- Mg2Zn3SSe4 (R3m): DFT-r2SCAN E_f -1.1 eV per atom
- AlAsBi4Ga4 (Imm2, No. 44), on the lattice of Ga4AlAsSb4: DFT-r2SCAN nearest-neighbor distance averaged over all atoms 2.606 Å, average Bi-site bond length (4 nearest neighbors) 2.657 Å
- CuHfIr (Cmcm, No. 63): DFT-r2SCAN lattice parameter a 4.193 Å, cell parameter along the b axis 9.088 Å, c-axis lattice parameter 5.058 Å, ρ 14.96 g/cm^3, nearest-neighbor distance averaged over all atoms 2.615 Å
- GeInV2 (P4/mmm, No. 123): RPA@PBEsol (remark: doubtful: it includes the strain energy of another functional's geometry) E_f 0.0 eV per atom